Simulation summary

| Compound | Symmetry | Functional | Remark | Energy of mixing from Cu2ZnGeTe4 and Cu2ZnGeSe4 in the I-42m structure [meV/atom] |
|---|---|---|---|---|
| Cu2GeSe2Te2Zn | Fmm2, No. 42 | AM05 | doubtful: it includes the strain energy of another functional's geometry | 17.69 |